First-principles data

Within HSE06, erbium on the yttrium site in rhombohedral yttrium oxide fluoride [R$\bar{3}$m] is found to have a distance from the Er atom to its nearest neighbour, O (charge 0) of 2.26 Å, a displacement of the Er atom from the lattice site (charge 0) of 0.01 Å, a distance from the Er atom to its nearest neighbour, O (charge -1) of 2.26 Å, a displacement of the Er atom from the lattice site (charge -1) of 0.06 Å, a distance from the Er atom to its nearest neighbour, O (charge -2) of 2.25 Å and a displacement of the Er atom from the lattice site (charge -2) of 0.13 Å.
Within r²SCAN, heavily silicon-doped GaAlAs$_2$ (P-4m2) with 12.5% aluminum-site substitution (1.4×10²¹ cm⁻³) (ordered alloy, periodic array of neutral dopants, at the undoped r2SCAN lattice, no spin-orbit coupling) (remark: not checked against measurements) is found to have a band velocity relative to the undoped band's (corrected for the array's band folding, at the Fermi surface) of 0.98, a spectral weight kept by the unfolded band (at the Fermi surface) of 90 %, a share of the band on Si (at the Fermi surface) of 5.5 % and a share of the band on the replaced atom before doping (at the Fermi surface) of 1.3 %.